cubic ScPt7 in Fm-3m, no. 225
functional: HSE
enthalpy of formation: -0.6 eV atom⁻¹

trigonal BaMg2S3 in P-3m1, no. 164
functional: optB88-vdW
enthalpy of formation: -1.9 eV atom⁻¹

Ca4Si2SeS7 in Pm
functional: PET-OMat-S (machine-learned potential)
enthalpy of formation: -1.5 eV atom⁻¹

hexagonal YZrB4 in P6/mmm, no. 191
functional: r²SCAN+rVV10
enthalpy of formation: -0.9 eV atom⁻¹